DFT results

Compound, Symmetry, System, Functional, Remark, Result
Sr2Y4As3, P-3m1, pair: Sr Y, "PET-MAD, in a cluster expansion on structures that the potential relaxed and DFT didn't", -, order–disorder T_c (MLIP cluster expansion) 2852 K; fraction of antisite defects at 1000 K (ML potential cluster expansion) 5.3 %; E_ord (MLIP-CE) 130 meV per atom
ZrSCl, Pmmn, pair: Cl S, "PET-MAD, in a cluster expansion on structures that the potential relaxed and DFT didn't", or higher, order–disorder T_c (MLIP cluster expansion) 4000 K; temperature of complete disorder from a cluster expansion fitted to a machine-learned potential 4000 K
K2TaSbO6, Fm-3m, pair: Sb Ta, "PET-MAD, in a cluster expansion on structures that the potential relaxed and DFT didn't", -, order–disorder T_c (MLIP cluster expansion) 1760 K; temperature of complete disorder from a cluster expansion fitted to a machine-learned potential 1790 K; fraction of antisite defects at 1000 K (ML potential cluster expansion) 0.6 %; E_ord (MLIP-CE) 22 meV per atom
LuMgIn2, P4/mmm, pair: In Mg, "PET-MAD, in a cluster expansion on structures that the potential relaxed and DFT didn't", -, order–disorder T_c (MLIP cluster expansion) 870 K; temperature of complete disorder from a cluster expansion fitted to a machine-learned potential 900 K; fraction of antisite defects at 1000 K (ML potential cluster expansion) 66.7 %; E_ord (MLIP-CE) 42 meV per atom
LuNiIrB, P3_212, pair: Ir Ni, "PET-OMATPES, in a cluster expansion on structures that the potential relaxed and DFT didn't", -, order–disorder T_c (MLIP cluster expansion) 703 K; temperature of complete disorder from a cluster expansion fitted to a machine-learned potential 748 K; fraction of antisite defects at 1000 K (ML potential cluster expansion) 50 %; E_ord (MLIP-CE) 28 meV per atom
Sc4B3C, R-3m, pair: B C, "PET-MAD, in a cluster expansion on structures that the potential relaxed and DFT didn't", or higher, order–disorder T_c (MLIP cluster expansion) 4000 K; temperature of complete disorder from a cluster expansion fitted to a machine-learned potential 4000 K
YMgAl, P-62m, pair: Al Mg, "PET-MAD, in a cluster expansion on structures that the potential relaxed and DFT didn't", -, order–disorder T_c (MLIP cluster expansion) 2178 K; fraction of antisite defects at 1000 K (ML potential cluster expansion) 4.7 %; E_ord (MLIP-CE) 102 meV per atom
CsLiBrCl, P4/nmm, pair: Br Cl, "PET-MAD, in a cluster expansion on structures that the potential relaxed and DFT didn't", -, order–disorder T_c (MLIP cluster expansion) 167 K; temperature of complete disorder from a cluster expansion fitted to a machine-learned potential 1643 K; fraction of antisite defects at 1000 K (ML potential cluster expansion) 42.2 %; E_ord (MLIP-CE) 6 meV per atom
Zr5InSb2, I4/mcm, pair: In Sb, "PET-MAD, in a cluster expansion on structures that the potential relaxed and DFT didn't", -, order–disorder T_c (MLIP cluster expansion) 2176 K; fraction of antisite defects at 1000 K (ML potential cluster expansion) 7.2 %; E_ord (MLIP-CE) 46 meV per atom